Calculated properties

Within DFT (PBEsol), trigonal PbSn2Se3 in No. 164 is found to have a volume per atom of 27.0 A^3/atom.

monoclinic RbCl2 in No. 12 (using the CsCl2 cell parameters) was studied in HSE06 hybrid DFT, where its computed smallest direct gap equals 4.332 eV.

Within DFT (PBEsol), rhombohedral CsGeF3 in No. 161 is found to have an enthalpy of formation of -2.46 eV/atom.

monoclinic Y2H2SOSe2 in No. 6 was studied in DFT-LDA, where its hole effective mass mh* harmonically averaged over directions equals 0.731 m_0.

Within r2SCAN meta-GGA, orthorhombic TaAs in No. 71 is found to have a volumetric mass density of 12.09 g/cm³, an average nearest-neighbor distance of 2.627 Å, a unit-cell parameter a of 3.312 Å, a unit cell dimension b of 5.689 Å, a c lattice constant of 7.457 Å and an average nearest-neighbor distance at the 8-coordinate As site of 2.700 Å.

trigonal Eu2O2Se in No. 164 (-1% strain applied along the [11-20] axis) was studied in r2SCAN meta-GGA, where its volume per atom equals 18.6 A^3/atom.

Within MS2, orthorhombic TiCuZnAl in No. 47 is found to have a D(E) averaged from about 0.2 eV below to about 0.2 eV above EF of 0.689 states/eV per atom and an average vF of 3.727 10⁵ m/s.

Within DFT (PBEsol), orthorhombic ordered Mg0.5Cd0.5Se0.25Te0.75 in No. 38 (remark: doubtful) is found to have a static εr of 9.6.

tetragonal BaHgSbH in No. 129 (using the BaHgAsH cell parameters) was studied in PET-MAD-S 1.6 (machine-learned potential), where its frequency of the lowest Γ-point optical mode (negative values denote imaginary frequencies) equals 50.46 cm-1.

Within PET-OMAD-S (machine-learned potential), hexagonal AgV4GaC2 in No. 187 (remark: without LO-TO splitting) is found to have a top zone-centre optical mode of 712 cm-1.

Within r2SCAN meta-GGA, rhombohedral BaTaP2 in No. 166 is found to have a volume per atom of 22.4 A^3/atom.

Within DFT (PBEsol), Sc5Ga3N8 in Pmmm (remark: doubtful) is found to have a static εr of 103.4.